Simulation summary

According to HSE06, a complex of a scandium dopant on a silicon site and the carbon self-interstitial in 4H-carborundum (space group P6_3mc) (most favourable atomic arrangement for each defect charge) (remark: not checked against measurements) has a lowest principal value of the elastic dipole (positive if it expands the crystal) (charge 0) of 10.4 eV, a middle principal value of the elastic dipole (positive if it expands the crystal) (charge 0) of 29.1 eV and a highest principal value of the elastic dipole (positive if it expands the crystal) (charge 0) of 45.2 eV.
According to harmonic transition-state theory on rev-vdW-DF2, the reaction Al(CH3CH(CH2)CH3)3* → Al(CH3CH(CH2)CH3)2* + CH3CH(CH2)CH3* on Al/Sc-terminated Al3Sc(111) precovered with 2.0 (MeCp) per nm² (2.03 nm² cell) (remark: this method missed its lab check on clean surfaces' barriers; the surface itself rearranges; may be too fast, as any rise to the separated fragments isn't counted) has a log10 of the forward rate constant in s⁻¹ (200 °C) of 7.6, a log10 of the forward rate constant in s⁻¹ (300 °C) of 8.4 and a log10 of the forward rate constant in s⁻¹ (400 °C) of 8.9.
According to HSE06 on r²SCAN geometries, an extra Ge atom in amorphous sp²-bonded BN (charge 0, mean over cells' lowest sites) (remark: not checked against measurements; the glass is a bond-switching model; the guest binds to a flaw of the glass in some cells; the glass settled further in some cells) has a solution energy (against a free Ge atom) of -4.08 eV.
According to ωB97X-D3(BJ), the post-reaction complex of the abstraction RhH(PF3)4 + NH2 → Rh(PF3)4 + NH3 in the gas phase (total electron spin 1/2) has an entropy at 298 K and 1 bar relative to the separated reactants of -110.7 J/(mol K), a Rh-N distance (additional bond between the two reactants) of 2.70 Å, a Rh-N Mayer bond order (additional bond between the two reactants) of 0.17, a total Hirshfeld charge on the first reactant's atoms of 0.00 e and a net spin population on the first reactant's atoms of 0.88.
At the r²SCAN+rVV10 level, fluorinated anatase TiO2(101), with 5.2 terminal F and 5.2 bridging F per nm², after adsorbing 6.9 HF per nm² (1.16 nm² cell) (remark: a rebuilt layer, which a real surface needn't reach) shows a mean Bader charge (added F bonded to 1 Ti) of -0.62 e and a mean F-Ti bond length (added F bonded to 1 Ti) of 1.778 Å.
According to HSE06 ΔSCF on r²SCAN+rVV10 geometries, an N atom (bonded to 2 C and Si) of intact adsorbed SiH(NMe2)3 on pristine monoclinic HfO2(-111) (adsorbed at an areal density of 0.76/nm²) (remark: not checked against measurements) has a core-level N 1s binding-energy shift (relative to N bonded to 2 C and Si in gaseous SiH(NMe2)3) of -0.37 eV.
According to r²SCAN on HSE06 geometries, Mn on Hf's site in HfSiO4 (space group I41/amd) (charge -1, spin 2, about C2v symmetry, nucleus: O with 1 Si at 1.63 Å, 1 Mn at 2.10 Å and 1 Hf at 2.21 Å, 2.1 Å from the atom with the most spin, mean of 2 alike) has a net spin on the atom (in its Voronoi cell) of 0.025 electrons.
At the CCSD(T) with measured sublimation enthalpies level, the reaction Rh(CH2CHCH2)3(g) + 9/4 chd(g) → Rh(s) + 15/4 C6H6(g) + 21/4 H2(g) (chd: 1,3-cyclohexadiene) shows a reaction enthalpy at 298 K of -1.68 eV.
At the r²SCAN+rVV10//rev-vdW-DF2 level, the reaction Mo((CH3)3CN)2(N(CH3)2)2* → Mo((CH3)3CN)2(N(CH3)2)* + N(CH3)2* on Mo(321) precovered with 3.0 N(CH3)2 per nm² (surface cell area 1.67 nm²) (remark: the same calculation in rev-vdW-DF2 missed its lab check on clean surfaces' barriers; the program warned about an electronic state; an adsorbed state may be short-lived) shows an activation barrier from the adsorbed reactant of 0.58 eV.
According to r²SCAN, an O atom (bonded to 1 In and 2 Ga; to 2 In and 2 Ga without the defect; 3.27 Å from the defect) at an O vacancy (charge +2; the missing O was bonded to 3 In and 1 Ga; nearest metals In at 1.9 Å, In at 2.2 Å, Ga at 2.4 Å, In at 2.6 Å and In at 3.3 Å) in amorphous ternary oxide containing indium and gallium in a mole ratio of 3 to 1 (remark: not checked against measurements; a learned potential made the glass; without the cell's charged background, about 0.2 eV higher per unit of positive charge; with the core hole its sign may differ) has an initial-state O 1s binding-energy shift (relative to its element's mean in the defect-free film) of -0.36 eV and an initial-state O 1s binding-energy shift (relative to the same atom without the defect) of -0.28 eV.
According to PBEsol on HSE06 geometries, an O vacancy with added NH (charge 0; 0.2 Å into the amorphous Si4O5N2 from the interface; nearest its centre are H at 0.5 Å, N at 0.5 Å and Si at 1.9 Å) in a stack of Si4O5N2 on (001)-oriented Si (remark: atoms' shifts narrowly missed their lab check; one small model of the interface) has an initial-state Si 2p binding-energy shift caused by the defect (one atom 1.9 Å from the defect's centre) of -0.30 eV, an initial-state Si 2p binding-energy shift caused by the defect (one atom 2.0 Å from the defect's centre) of -0.34 eV, an initial-state N 1s binding-energy shift caused by the defect (one atom 2.5 Å from the defect's centre) of 0.27 eV, an initial-state O 1s binding-energy shift caused by the defect (one atom 2.7 Å from the defect's centre) of -0.07 eV, an initial-state N 1s binding-energy shift caused by the defect (one atom 2.9 Å from the defect's centre) of -0.10 eV and an initial-state Si 2p binding-energy shift caused by the defect (one atom 2.9 Å from the defect's centre) of 0.00 eV.
According to r²SCAN+rVV10, a surface O atom (bonded to H and Al; accepting an H bond from O; level with the adsorbate-free surface's top heavy atom) beside reacted acetic acid (split into C2H3O2 (on Al) and H (on O)) on (0001) face of AlN with three quarters of its outermost aluminum atoms bound to OH and the remainder to H2O (adsorbed at an areal density of 1.00/nm²) (remark: the slab has an unscreened polarization field; the surface is metastable, as it has a lower form; other products may be lower) has a bond length O-H of 0.96 Å, a bond length O-Al of 1.76 Å and a hydrogen-bond length from H to its acceptor (accepted from O) of 1.67 Å.